Compound; Space group; System; Method; Remark; Result
gas-phase reaction Ca(iPr-fmd)2 → Ca(iPr-fmd) + iPr-fmd; -; iPr-fmd: N,N'-diisopropylformamidinato; a collision-limit estimate on ωB97M-V//PBE0-D3(BJ); not checked against measurements; "log₁₀ of the upper-bound high-pressure-limit rate coefficient in s⁻¹ at 200 °C -29.0; log₁₀ of the upper-bound high-pressure-limit rate coefficient in s⁻¹ at 300 °C -20.3; log₁₀ of the upper-bound high-pressure-limit rate coefficient in s⁻¹ at 400 °C -14.1"
oxygen interstitial defect in amorphous In-Ga-Zn oxide of metal composition In:Ga:Zn = 3:1:2; -; EF − E_CBM = 0, Δμ = 0 with respect to ½O₂; hybrid DFT (HSE06); "a learned potential made the glass; not checked against measurements, and a related check on crystals missed"; "SD of E_form over sites (charge state 0) 0.25 eV; SD of E_form over sites (charge state -2) 0.26 eV"
clean Ir(111); -; O atom (bonded to C) of intact adsorbed CO, θ = 0.98 nm⁻²; r2SCAN+rVV10; -; "bonded O–C distance 1.15 Å; vertical offset Δz from the highest non-H atom of the pre-adsorption surface 3.2 Å"
IGZO; P2/m; oxygen-aluminum pair (Oᵢ–Al_{Ga}), row-ordered Ga/Zn, charge state +2, C1 symmetry; HSE06 at r2SCAN's lattice; -; "average O–O bond length over 2 bonds to the defect O 1.421 Å; mean separation of the defect's aluminum atom from 3 neighbouring oxygen atoms 1.788 Å"
silylation channel of the gas-phase MoOF₄ + SiH₄ reaction leading to MoO(SiH₃)F₃ + HF; -; -; ωB97M-V//ωB97X-D3(BJ) (ωB97X-V for some structures); -; "Eckart tunnelling factor κ at 100 °C for the highest TS 3.1; Eckart tunnelling factor κ at 200 °C for the highest TS 1.9; Eckart tunnelling factor κ at 300 °C for the highest TS 1.5; Eckart tunnelling factor κ at 400 °C for the highest TS 1.4"
NH₂/NH-terminated amorphous Si₃N₄ (4.3 NH₂/nm², 4.3 NH/nm²); -; "reaction N-H* + MoO2(acac)2 → N-MoO2(acac)* + Hacac (MoO2(acac)2 = bis(acetylacetonato)dioxomolybdenum) at a full inhibitor layer of acetic acid (bound by AcOH + NH2* → C2H3O2* + NH3; 4.3 per nm²), 1.16 nm² supercell, gas pressure 10 Pa"; transition-state theory on r2SCAN+rVV10; "not checked against measurements; an unconfirmed saddle; its edge-sharing tetrahedra may be unusually reactive; one patch of a glass that a learned potential made; the slab has a lower form; with estimated vibrations"; "Arrhenius activation energy of the reaction from the adsorbed state at 250 °C 1.84 eV; log₁₀ of the Arrhenius prefactor for the surface reaction starting from the adsorbed state, in s⁻¹, at 250 °C 10.4; log10 of the forward rate constant from the adsorbed state (s⁻¹) at 250 °C -7.3; base-10 logarithm of the reverse rate coefficient in s⁻¹ at 250 °C 3.2; log10 of the reaction probability at 250 °C -17.0"
polar Pca2₁ Hf₀.₅Zr₀.₅O₂ containing Mg on 3.12% of cation sites together with compensating O-site vacancies on 1.56% of O sites; -; single-domain (001) epitaxial film at +2% in-plane biaxial strain, single Zr₁₆Hf₁₅MgO₆₃ SQS, 1 ∥ long axis, 3 ∥ polarization defined relative to the fluorite phase; DFT (LDA); not checked against measurements; "elastic constant C44 81 GPa; elastic constant C55 74 GPa; elastic constant C66 107 GPa"
rhombohedral germanium telluride; -; manganese atom occupying a germanium lattice site (Mn_{Ge}); r2SCAN+rVV10; -; "Mn–Te nearest-neighbour bond length for charge 0 2.86 Å; Mn dopant offset from the lattice site at q = 0 0.15 Å"
clean W(110); -; "Ti atom (in C6H18N3Ti; bonded to 3 N, and to 2 W of the surface) of the adsorbed product of the step Ti(NMe2)4 → Ti(NMe2)3* + NMe2*, θ = 0.88 nm⁻²"; r2SCAN ΔSCF on r2SCAN+rVV10 geometries; "its lab check passed, but had no case like this; its calibration, in a metal, may not carry over; the product may have lower forms; less sure for a transition metal in a compound"; Fermi-referenced Ti 2p3/2 XPS binding energy calibrated to a single measured peak 454.33 eV
α-Al2O3; R-3c; N on O's site next to interstitial Cu, in its lowest form at each charge; DD-r2SCAN; "the supercell may bias an open shell's anisotropy; not checked against measurements"; "sensitivity of the defect formation energy to biaxial tensile strain in the (001) plane, charge state +1, electron chemical potential at the VBM -74 meV/%; dE_f/dε for uniaxial stress ∥ [100] (ε > 0 in tension, q = +1, EF = E_VBM, min. over orientations) -47 meV/%; maximum strain derivative of the defect formation energy over orientations, uniaxial tension along [100], charge state +1, Fermi level at the VBM -1 meV/%"
w-AlN:Lu with Lu at 8.33% of cation sites; -; (0001) thin film, -2% epitaxial strain, one Al₄₄Lu₄N₄₈ SQS supercell, lowest unconstrained path found for ferroelectric switching of 48 f.u.; HSE06 on r2SCAN+rVV10 geometries; -; theoretical energy gap (at the transition state) 4.85 eV
TiAl growth by thermal ALD from Ti(C₆H₆)₂ followed by AlCl₃ and finally H₂ on a γ-TiAl(110) substrate with Al termination; -; doses: 10 Pa for 2 s then 100 Pa for 10 s then 100 Pa for 10 s, with 5 s purges; a mean-field microkinetic model on r2SCAN+rVV10//rev-vdW-DF2 (worse than guessing on published processes); "this model missed its lab check; the model has no sink for the precursor's carbon, so any that stays limits growth; saturation is unsure, as dense layers rebuild the surface; the slab's lower magnetic state isn't used; no growth of TiAl, with solid TiC favoured; that may be false, as this functional puts deposition too far uphill; the lack of growth may be false, as a ligand can't leave in the model"; "net Al deposition per ALD cycle at 100 °C 0.00 atoms/nm²; net Ti deposition per ALD cycle at 100 °C 0.00 atoms/nm²; net Al deposition per ALD cycle at 200 °C 0.00 atoms/nm²; net Ti deposition per ALD cycle at 200 °C 0.00 atoms/nm²"
HCO(ads) → CH(ads) + O(ads) on Si-terminated Mo₃Si(110); -; -; harmonic transition-state theory on r2SCAN+rVV10//rev-vdW-DF2; the same calculation in rev-vdW-DF2 missed its lab check on barriers; "log10(k1/s⁻¹), forward step, T = 200 °C 9.6; log10(k1/s⁻¹), forward step, T = 300 °C 10.2; log10(k1/s⁻¹), forward step, T = 400 °C 10.6; log10(k_rev/s⁻¹) at 300 °C, per site at unit coverages 1.7"
HfSiO4; I41/amd; Sn on Hf's site, in its lowest form at each charge; HSEsol; not checked against measurements; "relaxation volume in charge state -2 with the Fermi level at the valence band maximum 17.9 Å³; relaxation volume in charge state -2 with the Fermi level at the conduction band minimum 10.7 Å³; sensitivity of the defect formation energy to biaxial tensile strain in the (001) plane, charge state -2, electron chemical potential at the VBM -358 meV/%; strain derivative of the defect formation energy under uniaxial tension along [100], charge state -2, Fermi level at the VBM -169 meV/%"
gas-phase reaction Ba(OEt)2 → Ba(OEt) + OEt; -; -; a collision-limit estimate on ωB97M(2)//PBE0-D3(BJ); not checked against measurements; "log₁₀ of the upper-bound high-pressure-limit rate coefficient in s⁻¹ at 200 °C -23.3; log₁₀ of the upper-bound high-pressure-limit rate coefficient in s⁻¹ at 300 °C -16.0; log₁₀ of the upper-bound high-pressure-limit rate coefficient in s⁻¹ at 400 °C -10.8"
interstitial O₂ in amorphous InGaZnO_x (In:Ga:Zn = 3:2:1); -; adjacent to a void, where the charge 0 state is a triplet O₂ molecule with one O bound to In (2.39 Å) and one bound to no metal; DFT (r2SCAN); "a learned potential made the glass; not checked against measurements, and a related check on crystals missed; one site in one model"; "charge-state transition level (0/2-) under the CBM 0.50 eV; charge-state transition level (0/-) under the CBM 0.58 eV; charge-state transition level (-/2-) under the CBM 0.43 eV"